Calculated properties

HSE06 predicts that Ge on Si's site next to interstitial K in α-quartz SiO2 in P3221 (charge 0, spin 1/2, about C1 symmetry, nucleus: K with 8 O at 2.43 to 2.88 Å, part of the defect, 3.09 Å from the atom with the most spin) (remark: this charge is never the stable one; the isotropic part lacks core polarization) has an isotropic hyperfine constant a_iso of potassium-39 of 0.86 MHz and an anisotropic ³⁹K hyperfine constant b (A∥ = a + 2b) of 0.09 MHz.